Crystal	Space group	Case	Functional	Remark	Result
As4Li4MgZn3	P-43m, No. 215	-	PET-MAD-S 1.6 (machine-learned potential)	-	aggregate shear-wave velocity VS 3.214 km s⁻¹; Debye temperature derived from elastic moduli 404.3 K
MoP3TaW	Cm, No. 8	-	MS-PBEl	-	electronic DOS in a window of about ±0.2 eV centered on the Fermi energy 0.482 states/eV per atom
Li2SSe2Si	Imm2, No. 44	-	HSE06	doubtful: two programs disagree under PBEsol	c-axis lattice parameter 5.847 angstrom
Si2Y3	R-3m, No. 166	-	optB88-vdW	-	V/N 28.3 Å³/atom
BNi2	I4/mcm, No. 140	(001) in-plane biaxial strain of -2%	HSE06	-	softest optical mode frequency at q = 0 (negative if unstable) 121.1 cm⁻¹
YNi4Ge	Cmmm	-	HSE06	-	electronic DOS in a window of about ±0.4 eV centered on the Fermi energy 0.426 states/eV per atom
delafossite PdCoO2	R-3m	-	PBEsol+SOC	-	electronic DOS in a window of about ±0.2 eV centered on the Fermi energy 0.214 states/eV per atom
CdPbS3SeSn2	Pm, No. 6	-	PBEsol	-	heat of formation -0.47 eV atom⁻¹
MoMn2Pt	P4/mmm	on the lattice of CrMn2Pt	PBEsol+DMFT	-	largest local d moment surviving at long times in the paramagnet 0.904 Bohr magnetons; max. d-shell μ_inst 2.194 Bohr magnetons; mass enhancement m*/m 2.078
AgMoZn2	P4/mmm, No. 123	-	HSE12s	-	electronic DOS in a window of about ±0.2 eV centered on the Fermi energy 0.261 states/eV per atom; mean carrier speed at the Fermi energy 8.599 10⁵ m/s
SiZn4	Im-3m, No. 229	-	HSE06	-	heat of formation 0.33 eV atom⁻¹
CuLiMg2O8V2	Amm2, No. 38	-	r2SCAN	-	CBM effective mass 3.79 m₀
YHfN	P-6m2	-	r2SCAN	-	softest optical mode frequency at q = 0 (negative if unstable) 54.38 cm⁻¹
Cd2O6SbY	R3, No. 146	-	vdW-DF3-opt2	-	orientationally averaged effective hole mass (harmonic average) 2.907 m₀
Cd3SSe4Zn2	Imm2, No. 44	(001) biaxial strain, ε∥ = +1.5%, ε⊥ = 0	HSE06	without LO-TO splitting	highest Γ-point phonon frequency 271 cm⁻¹
CuIrNi2	P4/mmm, No. 123	-	LDA	-	calculated energy gap 0.00 eV